{"compound": "monoclinic MgB2Se2S2", "space_group": "Cm", "method": "r²SCAN", "static dielectric constant": 9.5}